| compound | system | method | remark | result |
|---|---|---|---|---|
| Sb-doped Si (Fd-3m, 2.3×10²⁰ cm⁻³, 0.463 at.% substitutional Sb) | non-SOC calculation, ordered array of neutral impurities, host at its undoped r2SCAN lattice constants | DFT-r2SCAN | the same calculation in HSE06 missed its lab check | Fermi level above the valence band edge 0.888 eV; optical effective mass of the electrons 0.312 m_e; unscreened plasma energy 1.01 eV |
| Sb-doped Si (Fd-3m, 9.2×10²⁰ cm⁻³, 1.85 at.% substitutional Sb) | non-SOC calculation, ordered array of neutral impurities, host at its undoped r2SCAN lattice constants | TASK on r2SCAN geometries | the same calculation in HSE06 missed its lab check | Fermi level above the valence band edge 1.260 eV; optical effective mass of the electrons 0.353 m_e; unscreened plasma energy 1.89 eV |
| SnO2 (tetragonal, P42/mnm) with 3.12% Br occupancy of the O site (1.7×10²¹ cm⁻³) | periodic array of neutral dopants, at the undoped r2SCAN lattice, site symmetry m, no spin-orbit coupling | HSE06 on r2SCAN geometries | this method missed its lab check; another form is close in energy, and other methods may prefer it | Fermi level above the valence band edge 4.270 eV; rise of the absorption edge 1.679 eV; optical effective mass of the electrons 0.435 m_e; unscreened plasma energy 2.34 eV |
| P63mc phase of ZnO incorporating 2.6×10²¹ Sc atoms per cm³ in place of 6.25% of its Zn atoms | non-SOC calculation, ordered array of neutral impurities, host at its undoped r2SCAN lattice constants | DFT-r2SCAN | the same calculation in HSE06 missed its lab check | Fermi level above the valence band edge 2.977 eV; rise of the absorption edge 1.974 eV; optical effective mass of the electrons 0.590 m_e; unscreened plasma energy 2.49 eV |